Computed values

[DD-PBE0 on HSE06 geometries] bixbyite indium oxide, nitrogen dopant on an oxygen site neighboring a gallium dopant on an indium site, charge +3, spin 1, on the In site with 6 O at a mean 2.19 Å, about C1 symmetry, nucleus: Ga with 4 O at 1.89 to 1.97 Å and 1 N at 2.06 Å, part of the defect, 2.06 Å from the atom with the most spin (remark: the ground state is unsure; the isotropic part lacks core polarization): ⁶⁹Ga isotropic hyperfine coupling = 61.3 MHz, Ga-69 dipolar hyperfine constant A_dip (A∥ = A_iso + 2A_dip) = 13.0 MHz
[r2SCAN] zinc-blende GaP [F-43m], N on P's site next to Si on Ga's site, charge 0, C3v symmetry, local vibrational mode: the 2nd highest of 2, shared by the defect's N and Si, 2-fold degenerate: fraction of the mode's kinetic energy localized on the defect's Si atom = 0.45, fraction of the mode's kinetic energy localized on the defect's N atom = 0.24, mode KE fraction on one P at 2.33 Å from defect Si (max. of 3 values) = 0.08, fraction of the mode's kinetic energy on a P atom 2.33 Å from the defect's Si atom (2nd largest fraction among 3 such atoms) = 0.07, fraction of the mode's kinetic energy on a P atom 2.33 Å from the defect's Si atom (3rd largest fraction among 3 such atoms) = 0.07
[r2SCAN+rVV10//rev-vdW-DF2] SiH3SiH2 adsorbed on Co/Si-terminated CoSi(100) precovered with 3.2 Me-amd per nm², 1.56 nm² cell, Me-amd: N,N'-dimethylacetamidinate (remark: the same calculation in rev-vdW-DF2 missed its lab check on clean surfaces; the layer has a lower arrangement that the search missed; the slab's lower magnetic state isn't used; the clean surface's cell may differ in width): adsorption energy penalty vs. the clean surface (positive = weaker binding) = 2.00 eV
[r2SCAN+rVV10] β-Si3N4(0001) with 6.0 OH/nm² and 6.0 NH/nm², band of the bend of NH bonded to two Si (the higher in wavenumber of 2 such; one mode per cell) at the reacting site before the step O-H* + SiMe3(NMe2) → O-SiMe3* + HNMe2, cell area 1.5 nm² (remark: not checked against measurements): IR intensity per cell with the field normal to the surface = 11 km/mol
[ωB97M-V//r2SCAN+rVV10] (111) surface of β-PbF2, reaction Pb* + 2 F* + 2 H(Me2amd)(g) → Pb vacancy + Pb(Me2amd)2(g) + 2 HF(g) (Me2amd = N,N'-dimethylacetamidinate) at a top Pb atom (originally bonded to 7 F), 1.35 nm² surface cell (remark: r2SCAN+rVV10 missed its lab check on which materials etch; may include a rearrangement of the surface; the vacancy's form may be peculiar to r2SCAN+rVV10): overall reaction energy, normalized per atom removed = 3.41 eV
[HSE06] defect complex of Sn_Ga and H near the interface of amorphous HfO2 on amorphous InGa3Zn2O8, within non-crystalline InGa3Zn2O8, 1.2 Å from interface no. 1 (remark: one site in one model; its depth differs with its charge): net spin magnetic moment in charge state 0 = 0.00 μB
[r2SCAN+rVV10] clean Ge(111) 2×2 surface with Ge adatoms, reaction H2Se(g) → SeH* + H* (dissociative adsorption; SeH goes to the Ge adatom and H to the Ge rest atom) at an adatom and the nearest rest atom (bare Ge and bare Ge), 1.66 nm² surface cell: transition-state interatomic distance of the Se–Ge bond made in the reaction = 2.83 angstrom, transition-state interatomic distance of the H–Ge bond made in the reaction = 2.02 angstrom, d(Se–H) at the TS (bond cleaved) = 1.63 angstrom, lower bound on the imaginary frequency of the transition state = 86 cm^-1
[r2SCAN] zinc selenide (ZnSe), lithium dopant on a zinc site neighboring an indium dopant on a zinc site, q = 0 (remark: such values missed their lab check, which had only other elements): initial-state Se 3d BE shift vs. pristine bulk (one atom, 1.5 Å from defect center) = -0.04 eV, initial-state Se 3d BE shift vs. the perfect crystal (avg. of 2 atoms, 3.2 Å from defect center) = -0.51 eV, initial-state Se 3d BE shift vs. the perfect crystal (avg. of 2 atoms, 3.3 Å from defect center) = 0.35 eV, initial-state Se 3d BE shift vs. pristine bulk (one atom, 4.2 Å from defect center) = -0.59 eV, initial-state Se 3d BE shift vs. pristine bulk (one atom, 4.4 Å from defect center) = 0.40 eV, initial-state Zn 2p BE shift vs. the perfect crystal (avg. of 2 atoms, 4.5 Å from defect center) = -0.13 eV
[r2SCAN] monoclinic hafnium oxide [#14], sulfur dopant on an oxygen site neighboring a sulfur dopant on an oxygen site, lowest formation energy configuration for each q (remark: not checked against measurements): (0/2+) CTL above the VBM = 1.72 eV, dε(+2/0)/dP, referenced to the VBM = -1 meV/GPa, pressure coefficient of the energy separation from the (+2/0) level up to the CBM = 6 meV/GPa
[r2SCAN+rVV10] otherwise H-passivated Si(110) surface, reaction Ga(CH3)2* + H* → GaCH3* + CH4(g) (elimination from an adsorbed fragment; the group's CH3 leaves with the other site's H) at two bonded surface atoms (Ge-Ga(CH3)2 and Ge-H), 1.25 nm² supercell (remark: its k-points omit Γ, so the gap may be too wide): lowest unoccupied orbital energy of the slab on the vacuum scale after the step, once any gaseous product has left = -2.92 eV
[PBEsol on r2SCAN geometries] interstitial Ti in organosilicate glass (SiCOH) with CH2 making up a quarter of the inter-silicon bridges, mean over the most stable site of each cell (remark: not checked against measurements; the glass is a bond-switching model): (1+/2+) CTL above the VBM = 1.27 eV, (0/1+) CTL above the VBM = 3.25 eV
[r2SCAN molecular dynamics] aluminum antimonide (AlSb) [#216], recoiling Al atom, one 9.95 eV recoil event along [-1 1 0.2] in a 144-atom cell at 0 K, 4-fold coordinated by Sb, launched 43° from the vector to a bonded neighbour, initial line of flight passing 0.6 Å from the Al atom 4.3 Å ahead: PKA displacement magnitude Δr(t = 36.41 fs) = 2.44 angstrom, PKA displacement magnitude Δr(t = 54.12 fs) = 3.37 angstrom, PKA displacement magnitude Δr(t = 82.91 fs) = 4.41 angstrom, PKA displacement magnitude Δr(t = 122.26 fs) = 5.65 angstrom, PKA displacement magnitude Δr(t = 179.82 fs) = 5.23 angstrom, PKA displacement magnitude Δr(t = 272.34 fs) = 4.56 angstrom